Computed values

Au$_4$Cu$_4$Ge [I4/mmm], (001)-oriented surface, thickness t = 7.5 Å | HISS (remark: doubtful) | electronic density of states near the Fermi level (within about 0.2 eV) 0.196 states/eV per atom
Mg$_2$Ir$_2$Si [P4/mbm], (100)-oriented surface, thickness t = 12.2 Å | GGA-PBEsol | electronic density of states near the Fermi level (within about 0.2 eV) 0.429 states/eV per atom
Hf$_2$ZrNbN$_3$ [R3m] | GGA-PBEsol | electronic density of states near the Fermi level (within about 0.2 eV) 0.463 states/eV per atom
Pt$_3$Ge$_2$Si$_2$ [C2/m], (001)-oriented surface, thickness t = 14.9 Å | r2SCAN+SOC | electronic density of states near the Fermi level (within about 0.2 eV) 0.372 states/eV per atom
Mn$_2$Ga$_3$ [P4/m], (100)-oriented surface, thickness t = 9.0 Å | GGA-PBEsol | electronic density of states near the Fermi level (within about 0.2 eV) 0.565 states/eV per atom | spin polarisation of the electronic states near the Fermi level -8.38 % | maximum local spin moment 2.980 Bohr magnetons
CrMnSe$_4$ [P2/m] | r2SCAN+rVV10 | electronic density of states near the Fermi level (within about 0.2 eV) 0.327 states/eV per atom | spin polarisation of the electronic states near the Fermi level 49.34 % | maximum local spin moment 3.360 Bohr magnetons
BaPt$_4$Si$_4$ [I4/m], (100)-oriented surface, thickness t = 8.4 Å | r2SCAN+SOC | electronic density of states near the Fermi level (within about 0.2 eV) 0.340 states/eV per atom
Sr$_5$Zn$_2$ [C2/c], (001)-oriented surface, thickness t = 8.1 Å | GGA-PBEsol | electronic density of states near the Fermi level (within about 0.2 eV) 1.101 states/eV per atom
La3Co [Pnma], (001) surface, 16.2 Å film | r2SCAN+rVV10 | electronic density of states near the Fermi level (within about 0.2 eV) 1.113 states/eV per atom
PdAg$_2$ [Pnma], (001)-oriented surface, thickness t = 4.5 Å | optB88-vdW (remark: doubtful) | electronic density of states near the Fermi level (within about 0.2 eV) 0.409 states/eV per atom
NbCo2 [P63/mmc], (10-10) surface, 12.2 Å film | HSE | electronic density of states near the Fermi level (within about 0.2 eV) 0.355 states/eV per atom | spin polarisation of the electronic states near the Fermi level 26.75 % | maximum local spin moment 2.135 Bohr magnetons
CaAuZn2, (010) film, about 10 Å thick (on the ordered crystal's own axes) | BEEF-vdW | electronic density of states near the Fermi level (within about 0.2 eV) 0.575 states/eV per atom
VRh2Pt [Ama2], (100) surface, 8.6 Å film | HISS | electronic density of states near the Fermi level (within about 0.2 eV) 0.547 states/eV per atom
Mn$_2$FeGe, (110) film, ~8 Å thick, outermost Mn replaced by V | GGA-PBEsol | electronic density of states near the Fermi level (within about 0.2 eV) 0.763 states/eV per atom | spin polarisation of the electronic states near the Fermi level 23.83 % | maximum local spin moment 2.192 Bohr magnetons
YPdAuIn [F-43m] | r2SCAN-L | electronic density of states near the Fermi level (within about 0.2 eV) 0.522 states/eV per atom | mean Fermi speed 6.791 10⁵ m/s
Hf$_2$Co$_3$Ge [P6$_3$/mmc], (10-10)-oriented surface, thickness t = 8.6 Å | GGA-PBEsol | electronic density of states near the Fermi level (within about 0.2 eV) 1.020 states/eV per atom
HfTi$_2$C$_3$ [I4/mmm], (110)-oriented surface, thickness t = 13.3 Å | GGA-PBEsol | electronic density of states near the Fermi level (within about 0.2 eV) 0.150 states/eV per atom
Ti$_5$Si [R32], (10-10)-oriented surface, thickness t = 7.2 Å | GGA-PBEsol | electronic density of states near the Fermi level (within about 0.2 eV) 1.368 states/eV per atom
cobalt monogermanide (CoGe) [Pnma], (001)-oriented surface, thickness t = 12.1 Å | r2SCAN+rVV10 | electronic density of states near the Fermi level (within about 0.2 eV) 0.721 states/eV per atom
SrPtZn [Pnma], (010)-oriented surface, thickness t = 8.9 Å | HSE (remark: doubtful) | electronic density of states near the Fermi level (within about 0.2 eV) 0.345 states/eV per atom
YGa$_6$ [P4/nbm], (101)-oriented surface, thickness t = 9.2 Å | HSE | electronic density of states near the Fermi level (within about 0.2 eV) 0.297 states/eV per atom
Ta2Ru [P4/mmm], (110) surface, 9.0 Å film | BEEF-vdW | electronic density of states near the Fermi level (within about 0.2 eV) 0.982 states/eV per atom
PdSn$_4$ [P4/nbm] | HISS | electronic density of states near the Fermi level (within about 0.2 eV) 0.391 states/eV per atom
Ta$_{10}$Nb$_3$ [P-1], (010)-oriented surface, thickness t = 10.8 Å | GGA-PBEsol | electronic density of states near the Fermi level (within about 0.2 eV) 1.238 states/eV per atom